[r2SCAN+D3(BJ)] WMo3Se4Te4 [P3m1], +3.38% shear strain between [1-100] and [11-20]: theoretical min. direct gap = 0.493 eV
[PBEsol] magnesium cadmium telluride (MgCdTe2) [I-42d]: elastic stiffness c33 = 49.24 GPa, elastic stiffness c44 = 17.71 GPa, ν (Hill average) = 0.352, longitudinal sound velocity v_l (polycrystalline) = 3.394 km s⁻¹, polycrystalline transverse sound velocity = 1.621 km s⁻¹, θ_D from elastic constants = 167.8 K